DFT results

wurtzite ZnO (P63mc), N on O's site next to Na on Zn's site
functional: hybrid DFT (HSE06)
(+2/−1) thermodynamic transition level above the valence band edge: 1.02 eV
(+2/−1) thermodynamic transition level below the conduction band edge: 1.52 eV

InGa2N3 (Cmc2_1), Mg_In defect
functional: hybrid DFT (HSE06)
(0/−1) thermodynamic transition level above the valence band edge: 0.09 eV
(0/−1) thermodynamic transition level below the conduction band edge: 2.07 eV

calcium pyrotantalate (C2/m), Ni_Ta defect
functional: hybrid DFT (HSE06)
remark: further charges may be stable
(−2/−3) thermodynamic transition level above the valence band edge: 4.78 eV
(−2/−3) thermodynamic transition level below the conduction band edge: 1.47 eV

Cu2GaAlSe2S2 (C2), F on S's site
functional: hybrid DFT (HSE06)
(+1/−1) thermodynamic transition level above the valence band edge: 1.28 eV
(+1/−1) thermodynamic transition level below the conduction band edge: 0.89 eV